Calculated properties

Cu (copper) (space group Fm3̄m), cleavage through a sheet of La on Cu sites in the (111) plane, 4.52 La per nm² or 1 per 4 primitive cells of the plane, neutral cell, cut between atomic planes 2.06 Å apart / PBEsol on rescaled r²SCAN geometries (remark: the same calculation in r2SCAN missed its lab check; the guests by themselves already part the crystal) / change in relaxed work of separation per La atom (bulk-to-surface segregation energy, negative if embrittling) -2.42 eV / relative change in relaxed W_sep vs. the pure crystal -53.7 %